## monoclinic Rb5GdMo4O16 (space group P2/m, #10)
Boltzmann equation in r2SCAN+U results
share of the lattice thermal conductivity that is tunnelling between modes at 300 K by the Boltzmann equation in r2SCAN+U: 49.36 %
mean width of the phonons, as a share of their frequency, at 300 K by the Boltzmann equation in r2SCAN+U: 7.71 %

## orthorhombic MgV3O7 (space group Pnma, #62)
Boltzmann equation in r2SCAN+U results
share of the lattice thermal conductivity that is tunnelling between modes at 300 K by the Boltzmann equation in r2SCAN+U: 28.85 %
mean width of the phonons, as a share of their frequency, at 300 K by the Boltzmann equation in r2SCAN+U: 4.32 %